Calculated properties

crystal & case & method & remark & result \\
\hline
isolated slab with 8 metal-atom layers built from bulk ferroelectric Pca21 HfO2 in the (100) orientation & polar along c, each face carrying 2 H2O per 25 Å² surface cell & r2SCAN+rVV10 & not checked against measurements & polar displacement in the film's middle as a share of the bulk's (along the bulk's direction) 98 %; polar displacement of the cations relative to the anions in the film's middle (in-plane magnitude) 0.281 Å; polar displacement of the cations relative to the anions in the film's middle (out-of-plane magnitude) 0.000 Å \\
isolated slab with 8 metal-atom layers built from bulk ferroelectric Pca21 ZrO2 in the (101) orientation & c as the polar axis, uptake of 4 H2O per surface plus transfer of 1 H⁺ from the positive to the negative surface, cell area 37 Å² & r2SCAN+rVV10 & not checked against measurements & polar displacement in the film's middle as a share of the bulk's (along the bulk's direction) 102 %; polar displacement of the cations relative to the anions in the film's middle (in-plane magnitude) 0.198 Å; polar displacement of the cations relative to the anions in the film's middle (toward the positive face) 0.219 Å \\
isolated slab with 7 metal-atom layers built from bulk ferroelectric Pca21 Hf0.5Zr0.5O2 in the (100) orientation & polar c axis, layer-by-layer Hf/Zr ordering, no adsorbates & r2SCAN+rVV10 & not checked against measurements & polar displacement in the film's middle as a share of the bulk's (along the bulk's direction) 87 %; polar displacement of the cations relative to the anions in the film's middle (in-plane magnitude) 0.250 Å; polar displacement of the cations relative to the anions in the film's middle (toward the positive face) 0.006 Å \\